DFT results

Crystal, Space group, Functional, Strain at the best simple match to Co(0001) that keeps its symmetry [%]
Mn₃CoSi₄, R3, DFT (r2SCAN), 22.7
W₂Mn₃Si, P6₃/mmc, DFT (r2SCAN), 3.8